SrSnO3 (R-3) | PBEsol+D3(BJ) (remark: doubtful: it includes the strain energy of another functional's geometry) | formation enthalpy -2.40 eV per atom
CdHg$_{3}$ZnSTe$_{4}$ (No. 8) | r²SCAN | formation enthalpy -0.37 eV per atom
Cd$_{2}$SnS$_{2}$Se (No. 156) | PET-OMat-S (machine-learned potential) | formation enthalpy -0.46 eV per atom
Pd$_{3}$Au (No. 25) | GGA-PBEsol | formation enthalpy 0.00 eV per atom
burnt lime (No. 221) | r²SCAN | formation enthalpy -2.74 eV per atom [experimental value: CaO (cubic, Fm-3m): formation enthalpy -3.294 eV/atom]
Mg$_{4}$Hg$_{3}$O$_{7}$ (No. 139) | r²SCAN | formation enthalpy -1.72 eV per atom
KAgTe (No. 129) | BEEF-vdW | formation enthalpy -0.64 eV per atom
K$_{3}$BrCl$_{2}$F$_{6}$ (No. 12) | r²SCAN | formation enthalpy -1.85 eV per atom
MgLaNS (P4/mmm) | LAK | formation enthalpy -1.44 eV per atom
La$_{3}$Pt$_{6}$CuAu$_{2}$ (No. 12) | HSE | formation enthalpy -0.80 eV per atom
Zr$_{6}$C$_{5}$ (No. 12) | optB86b-vdW (remark: doubtful: it includes the strain energy of another functional's geometry) | formation enthalpy -0.96 eV per atom
CuGa$_{7}$ (No. 225) | r²SCAN | formation enthalpy 0.15 eV per atom
CaMgPd$_{2}$Ga$_{2}$ (No. 164) | GGA-PBEsol | formation enthalpy -0.68 eV per atom
MgY2ScP (P4/mmm) | GGA-PBEsol | formation enthalpy -0.55 eV per atom
CdBeSSe (No. 156) | MS-B86bl | formation enthalpy -0.64 eV per atom
LaPtPdAu (No. 47) | GGA-PBEsol | formation enthalpy -0.73 eV per atom